B1 KI, uniaxial strain ∥ [110]: -0.5%
functional: GW (G0W0 from LDA)
theoretical direct gap Eg,dir: 6.042 eV
expt.: unstrained KI (Fm-3m): band gap 6.17 eV